Compound & Space group & Method & Result \\
\hline
LuZrF7 & No. 4 & DFT (r2SCAN) & electron effective mass m* 4.20 m₀ \\
Hf5In2 & No. 12 & DFT (r2SCAN) & plasma frequency 2.95 eV; root-mean-square Fermi velocity 2.97 ×10⁵ m/s; figure of merit ρ0λ 18.1 ×10⁻¹⁶ Ω m²; minimum plasma frequency 2.31 eV; plasma frequency along the direction where it is highest 3.56 eV; product of resistivity and electron mean free path along the most favourable axis 14.0 ×10⁻¹⁶ Ω m² \\
CaIn6Sn2 & No. 164 & DFT (r2SCAN) & mean Bader atomic volume of calcium 15.6 Å^3; mean Bader atomic volume of indium 26.8 Å^3; mean Bader atomic volume of tin 32.0 Å^3 \\
LaNiGa2 & R-3m & DFT (r2SCAN) & n(La 5d) per atom summed over filled states 2.1; occupied La 5d band center relative to the Fermi level -1.73 eV; n(La 4f) per atom summed over filled states 0.1; occupied La 4f band center relative to the Fermi level -1.35 eV; n(Ni 3d) per atom summed over filled states 8.8; occupied Ni 3d band center relative to the Fermi level -1.74 eV \\
Sr4PdCu3 & No. 25 & DFT (r2SCAN) & average volume per atom 28 Å³ per atom \\
PuBr2Cl4 & No. 12 & r2SCAN+rVV10 shifted to the HSE06 gap & refractive index at 47° from [001] at a wavelength of 589 nm 1.84; b-axis refractive index at 589 nm 1.89; refractive index at 589 nm in a direction 16° from the a axis 2.07 \\
Gd4VO4Se4 & No. 12 & DFT (r2SCAN) & net magnetic moment μ 0.1 μB per atom \\
AuAlO2 & No. 166 & r2SCAN shifted to the HSE06 gap & calculated absorption threshold measured from the band-gap energy 0.97 eV; absorption threshold for vertical transitions at α = 10 μm⁻¹ 2.76 eV; 589 nm absorption coefficient due to k-conserving transitions 0.00 per μm; photovoltaic efficiency limit of a 0.5 μm film from direct optical transitions 5.0 % \\
VCr2Mn & No. 139 & DFT (r2SCAN) & EFG tensor eigenvalue Vzz for V -0.26 ×10²¹ V/m²; EFG asymmetry parameter η at the V site 0.00; magnitude of CQ(V) 0.326 MHz; position of the highest-frequency peak in the vanadium NQR spectrum 0.070 MHz; EFG tensor eigenvalue Vzz for Mn -1.72 ×10²¹ V/m²; EFG asymmetry parameter η at the Mn site 0.00 \\
TlAg2PdF8 & Cmmm & hybrid DFT (HSE06) & size of the largest magnetic moment inside any palladium atomic sphere 0.67 Bohr magnetons \\
RbMgRuBr6 & No. 149 & r2SCAN+rVV10 shifted to the HSE06 gap & calculated absorption threshold measured from the band-gap energy 0.11 eV; absorption threshold for vertical transitions at α = 10 μm⁻¹ 3.41 eV; 589 nm absorption coefficient due to k-conserving transitions 3.5 per μm; photovoltaic efficiency limit of a 0.5 μm film from direct optical transitions 11.4 % \\
CaCoIrGe2 & No. 119 & hybrid DFT (HSE06) & calculated band gap 0.0 eV \\